DFT results

[PBE0-D3(BJ)] gas-phase reaction [B(NHMe)3]2 → 2 B(NHMe)3 (remark: not checked against measurements; the dimer is a loose pair): enthalpy of dissociation at 298 K = 16.6 kJ/mol, entropy change of the reaction at 298 K and 1 bar = 168 J/(mol K)